[r²SCAN] D019 Mg0.25Cd0.75 (space group P6_3/mmc, #194), r2SCAN structure: ballistic-limit conductance per cross-sectional area, current crossing the (0001) plane = 0.580 ×10¹⁵ S/m², ballistic-limit conductance per cross-sectional area, current crossing the (10-10) plane = 0.572 ×10¹⁵ S/m², ballistic-limit conductance per cross-sectional area, current crossing the (11-20) plane = 0.584 ×10¹⁵ S/m², ballistic-limit conductance per cross-sectional area, current crossing the (10-11) plane = 0.597 ×10¹⁵ S/m²
[HSE06] bcc Ca (remark: not checked against measurements; the lattice has imaginary phonons at 295 K in one or more functionals): ballistic-limit conductance per cross-sectional area, current crossing the (001) plane = 0.731 ×10¹⁵ S/m², ballistic-limit conductance per cross-sectional area, current crossing the (110) plane = 0.721 ×10¹⁵ S/m², ballistic-limit conductance per cross-sectional area, current crossing the (111) plane = 0.704 ×10¹⁵ S/m², ⟨G/A⟩ in the ballistic limit, averaged over all plane normals = 0.720 ×10¹⁵ S/m²
[LAK] HfI3 (space group P63/mcm), r2SCAN structure (remark: without dispersion, so weakly bound layers or chains may lie too far apart): ballistic-limit conductance per cross-sectional area, current crossing the (0001) plane = 0.176 ×10¹⁵ S/m², ballistic-limit conductance per cross-sectional area, current crossing the (10-10) plane = 0.0399 ×10¹⁵ S/m², ballistic-limit conductance per cross-sectional area, current crossing the (11-20) plane = 0.0395 ×10¹⁵ S/m², ballistic-limit conductance per cross-sectional area, current crossing the (10-11) plane = 0.137 ×10¹⁵ S/m²
[HSE06] Hf5NiSb3 (space group P6_3/mcm, #193), r2SCAN structure: ballistic-limit conductance per cross-sectional area, current crossing the (0001) plane = 0.572 ×10¹⁵ S/m², ballistic-limit conductance per cross-sectional area, current crossing the (10-10) plane = 0.262 ×10¹⁵ S/m², ballistic-limit conductance per cross-sectional area, current crossing the (11-20) plane = 0.263 ×10¹⁵ S/m², ballistic-limit conductance per cross-sectional area, current crossing the (10-11) plane = 0.482 ×10¹⁵ S/m²
[LAK] Li2PdH2 (space group I4/mmm, #139), r2SCAN structure: ballistic-limit conductance per cross-sectional area, current crossing the (001) plane = 0.0490 ×10¹⁵ S/m², ballistic-limit conductance per cross-sectional area, current crossing the (100) plane = 0.228 ×10¹⁵ S/m², ballistic-limit conductance per cross-sectional area, current crossing the (110) plane = 0.228 ×10¹⁵ S/m², ballistic-limit conductance per cross-sectional area, current crossing the (101) plane = 0.219 ×10¹⁵ S/m², ballistic-limit conductance per cross-sectional area, current crossing the (111) plane = 0.223 ×10¹⁵ S/m²
[GGA-PBEsol] Sc4Rh7Ge6 (space group Im-3m), r2SCAN structure: ballistic-limit conductance per cross-sectional area, current crossing the (001) plane = 0.356 ×10¹⁵ S/m², ballistic-limit conductance per cross-sectional area, current crossing the (110) plane = 0.375 ×10¹⁵ S/m², ballistic-limit conductance per cross-sectional area, current crossing the (111) plane = 0.377 ×10¹⁵ S/m²
[GGA-PBEsol] D022 Al3Ta, D022 structure (remark: not checked against measurements): ballistic-limit conductance per cross-sectional area, current crossing the (001) plane = 0.148 ×10¹⁵ S/m², ballistic-limit conductance per cross-sectional area, current crossing the (100) plane = 0.128 ×10¹⁵ S/m², ballistic-limit conductance per cross-sectional area, current crossing the (110) plane = 0.124 ×10¹⁵ S/m², ballistic-limit conductance per cross-sectional area, current crossing the (101) plane = 0.137 ×10¹⁵ S/m², ballistic-limit conductance per cross-sectional area, current crossing the (111) plane = 0.130 ×10¹⁵ S/m², ⟨G/A⟩ in the ballistic limit, averaged over all plane normals = 0.140 ×10¹⁵ S/m²
[LAK] nickeline (NiAs) (space group P6_3/mmc, #194) (remark: not checked against measurements; the lattice has imaginary phonons at 295 K in one or more functionals): ballistic-limit conductance per cross-sectional area, current crossing the (0001) plane = 0.965 ×10¹⁵ S/m², ballistic-limit conductance per cross-sectional area, current crossing the (10-10) plane = 0.811 ×10¹⁵ S/m², ballistic-limit conductance per cross-sectional area, current crossing the (11-20) plane = 0.838 ×10¹⁵ S/m², ballistic-limit conductance per cross-sectional area, current crossing the (10-11) plane = 0.834 ×10¹⁵ S/m², ⟨G/A⟩ in the ballistic limit, averaged over all plane normals = 0.842 ×10¹⁵ S/m²
[r²SCAN with spin–orbit coupling] Mg2Hg (space group Pnma, #62), r2SCAN structure, axes b < a < c: ballistic-limit conductance per cross-sectional area, current crossing the (001) plane = 0.525 ×10¹⁵ S/m², ballistic-limit conductance per cross-sectional area, current crossing the (100) plane = 0.514 ×10¹⁵ S/m², ballistic-limit conductance per cross-sectional area, current crossing the (010) plane = 0.498 ×10¹⁵ S/m², ballistic-limit conductance per cross-sectional area, current crossing the (110) plane = 0.545 ×10¹⁵ S/m², ballistic-limit conductance per cross-sectional area, current crossing the (101) plane = 0.517 ×10¹⁵ S/m², ballistic-limit conductance per cross-sectional area, current crossing the (011) plane = 0.527 ×10¹⁵ S/m²
[GGA-PBEsol] pyrite-type SiP2, r2SCAN structure: ballistic-limit conductance per cross-sectional area, current crossing the (001) plane = 0.243 ×10¹⁵ S/m², ballistic-limit conductance per cross-sectional area, current crossing the (110) plane = 0.257 ×10¹⁵ S/m², ballistic-limit conductance per cross-sectional area, current crossing the (111) plane = 0.261 ×10¹⁵ S/m²
[LAK] LaRhGe3 (space group I4mm, #107), r2SCAN structure: ballistic-limit conductance per cross-sectional area, current crossing the (001) plane = 0.397 ×10¹⁵ S/m², ballistic-limit conductance per cross-sectional area, current crossing the (100) plane = 0.372 ×10¹⁵ S/m², ballistic-limit conductance per cross-sectional area, current crossing the (110) plane = 0.366 ×10¹⁵ S/m², ballistic-limit conductance per cross-sectional area, current crossing the (101) plane = 0.386 ×10¹⁵ S/m², ballistic-limit conductance per cross-sectional area, current crossing the (111) plane = 0.375 ×10¹⁵ S/m²
[GGA-PBEsol] SrPtIn (space group Pnma, #62), r2SCAN structure, axes b < a < c: ballistic-limit conductance per cross-sectional area, current crossing the (111) plane = 0.466 ×10¹⁵ S/m²
[GGA-PBEsol] CaPdAl (space group Pbcm, #57), r2SCAN structure, axes c < a < b: ballistic-limit conductance per cross-sectional area, current crossing the (001) plane = 0.382 ×10¹⁵ S/m², ballistic-limit conductance per cross-sectional area, current crossing the (100) plane = 0.234 ×10¹⁵ S/m², ballistic-limit conductance per cross-sectional area, current crossing the (010) plane = 0.499 ×10¹⁵ S/m², ballistic-limit conductance per cross-sectional area, current crossing the (110) plane = 0.371 ×10¹⁵ S/m², ballistic-limit conductance per cross-sectional area, current crossing the (101) plane = 0.320 ×10¹⁵ S/m², ballistic-limit conductance per cross-sectional area, current crossing the (011) plane = 0.415 ×10¹⁵ S/m²
[r²SCAN with spin–orbit coupling] Chevrel-phase TlMo6S8, r2SCAN structure: ballistic-limit conductance per cross-sectional area, current crossing the (0001) plane = 0.171 ×10¹⁵ S/m², ballistic-limit conductance per cross-sectional area, current crossing the (10-10) plane = 0.179 ×10¹⁵ S/m², ballistic-limit conductance per cross-sectional area, current crossing the (11-20) plane = 0.176 ×10¹⁵ S/m², ballistic-limit conductance per cross-sectional area, current crossing the (10-11) plane = 0.181 ×10¹⁵ S/m²
[HSE06] Ir3Ge7 (space group Im-3m, #229), r2SCAN structure (remark: its Fermi surface is small, so slight doping could change this greatly): ballistic-limit conductance per cross-sectional area, current crossing the (001) plane = 0.0177 ×10¹⁵ S/m², ballistic-limit conductance per cross-sectional area, current crossing the (110) plane = 0.0174 ×10¹⁵ S/m², ballistic-limit conductance per cross-sectional area, current crossing the (111) plane = 0.0174 ×10¹⁵ S/m²
[LAK] Li2AuSn2 (space group I4_1/amd, #141), r2SCAN structure: ballistic-limit conductance per cross-sectional area, current crossing the (001) plane = 0.318 ×10¹⁵ S/m², ballistic-limit conductance per cross-sectional area, current crossing the (100) plane = 0.420 ×10¹⁵ S/m², ballistic-limit conductance per cross-sectional area, current crossing the (110) plane = 0.422 ×10¹⁵ S/m², ballistic-limit conductance per cross-sectional area, current crossing the (101) plane = 0.418 ×10¹⁵ S/m², ballistic-limit conductance per cross-sectional area, current crossing the (111) plane = 0.420 ×10¹⁵ S/m²
[HSE06] Hf5Si3 (space group P6_3/mcm, #193), r2SCAN structure: ballistic-limit conductance per cross-sectional area, current crossing the (0001) plane = 0.360 ×10¹⁵ S/m², ballistic-limit conductance per cross-sectional area, current crossing the (10-10) plane = 0.244 ×10¹⁵ S/m², ballistic-limit conductance per cross-sectional area, current crossing the (11-20) plane = 0.243 ×10¹⁵ S/m², ballistic-limit conductance per cross-sectional area, current crossing the (10-11) plane = 0.339 ×10¹⁵ S/m²
[r²SCAN] Al2NiSc (space group Cmcm, #63) (remark: not checked against measurements): ballistic-limit conductance per cross-sectional area, current crossing the (001) plane = 0.349 ×10¹⁵ S/m², ballistic-limit conductance per cross-sectional area, current crossing the (100) plane = 0.551 ×10¹⁵ S/m², ballistic-limit conductance per cross-sectional area, current crossing the (010) plane = 0.414 ×10¹⁵ S/m², ballistic-limit conductance per cross-sectional area, current crossing the (110) plane = 0.558 ×10¹⁵ S/m², ballistic-limit conductance per cross-sectional area, current crossing the (101) plane = 0.505 ×10¹⁵ S/m², ballistic-limit conductance per cross-sectional area, current crossing the (011) plane = 0.406 ×10¹⁵ S/m²
[LAK] BaAuSn3 (space group I4mm, #107), r2SCAN structure: ballistic-limit conductance per cross-sectional area, current crossing the (001) plane = 0.119 ×10¹⁵ S/m², ballistic-limit conductance per cross-sectional area, current crossing the (100) plane = 0.348 ×10¹⁵ S/m², ballistic-limit conductance per cross-sectional area, current crossing the (110) plane = 0.340 ×10¹⁵ S/m², ballistic-limit conductance per cross-sectional area, current crossing the (101) plane = 0.321 ×10¹⁵ S/m², ballistic-limit conductance per cross-sectional area, current crossing the (111) plane = 0.328 ×10¹⁵ S/m²
[r²SCAN with spin–orbit coupling] Nb3Be2 (space group P4/mbm, #127), r2SCAN structure: ballistic-limit conductance per cross-sectional area, current crossing the (001) plane = 0.891 ×10¹⁵ S/m², ballistic-limit conductance per cross-sectional area, current crossing the (100) plane = 0.732 ×10¹⁵ S/m², ballistic-limit conductance per cross-sectional area, current crossing the (110) plane = 0.679 ×10¹⁵ S/m², ballistic-limit conductance per cross-sectional area, current crossing the (101) plane = 0.877 ×10¹⁵ S/m², ballistic-limit conductance per cross-sectional area, current crossing the (111) plane = 0.854 ×10¹⁵ S/m²
[LAK] Ca2InN (space group Cmcm, #63), r2SCAN structure, axes a < c < b: ballistic-limit conductance per cross-sectional area, current crossing the (001) plane = 0.190 ×10¹⁵ S/m², ballistic-limit conductance per cross-sectional area, current crossing the (100) plane = 0.312 ×10¹⁵ S/m², ballistic-limit conductance per cross-sectional area, current crossing the (010) plane = 0.0300 ×10¹⁵ S/m², ballistic-limit conductance per cross-sectional area, current crossing the (110) plane = 0.308 ×10¹⁵ S/m², ballistic-limit conductance per cross-sectional area, current crossing the (101) plane = 0.294 ×10¹⁵ S/m², ballistic-limit conductance per cross-sectional area, current crossing the (011) plane = 0.187 ×10¹⁵ S/m²
[LAK] Ni3B (space group Pnma, #62), r2SCAN structure, axes c < a < b: ballistic-limit conductance per cross-sectional area, current crossing the (001) plane = 0.730 ×10¹⁵ S/m², ballistic-limit conductance per cross-sectional area, current crossing the (100) plane = 0.542 ×10¹⁵ S/m², ballistic-limit conductance per cross-sectional area, current crossing the (010) plane = 0.808 ×10¹⁵ S/m², ballistic-limit conductance per cross-sectional area, current crossing the (110) plane = 0.664 ×10¹⁵ S/m², ballistic-limit conductance per cross-sectional area, current crossing the (101) plane = 0.679 ×10¹⁵ S/m², ballistic-limit conductance per cross-sectional area, current crossing the (011) plane = 0.775 ×10¹⁵ S/m²
[r²SCAN] LiIrIn2 (space group Fm-3m, #225) (remark: not checked against measurements): ballistic-limit conductance per cross-sectional area, current crossing the (001) plane = 0.780 ×10¹⁵ S/m², ballistic-limit conductance per cross-sectional area, current crossing the (110) plane = 0.759 ×10¹⁵ S/m², ballistic-limit conductance per cross-sectional area, current crossing the (111) plane = 0.771 ×10¹⁵ S/m², ⟨G/A⟩ in the ballistic limit, averaged over all plane normals = 0.770 ×10¹⁵ S/m²
[RPBE] L10 CuAu (remark: not checked against measurements; the lattice has imaginary phonons at 295 K in one or more functionals): ballistic-limit conductance per cross-sectional area, current crossing the (001) plane = 0.837 ×10¹⁵ S/m², ballistic-limit conductance per cross-sectional area, current crossing the (100) plane = 0.955 ×10¹⁵ S/m², ballistic-limit conductance per cross-sectional area, current crossing the (110) plane = 0.902 ×10¹⁵ S/m², ballistic-limit conductance per cross-sectional area, current crossing the (101) plane = 0.880 ×10¹⁵ S/m², ballistic-limit conductance per cross-sectional area, current crossing the (111) plane = 0.921 ×10¹⁵ S/m², ⟨G/A⟩ in the ballistic limit, averaged over all plane normals = 0.902 ×10¹⁵ S/m²